DFT results

Experimentally, Si3N4 (amorphous) has an electron affinity of 2 eV. At the DFT (PBE) level, the (0001) face of β-trisilicon tetranitride in P6<sub>3</sub>/m (5.8 Å thick film) shows an electron affinity of 3.82 eV.

At the DFT (PBE) level, a sheet of MoSSe in P-3m1 (1 layer) (remark: doubtful) shows an electron affinity of 4.39 eV.